Computed values

crystal, symmetry, case, theory, E_strain [meV/atom], ⟨σ∥⟩ (tension positive) [GPa]
tetragonal BaTiO3, P4mm, +1% biaxial strain in the (100) plane, GGA-PBEsol, 1.834, 2.254